Be5Zr (#191)
functional: PBEsol+SOC
calculated bandgap energy: 0.0 eV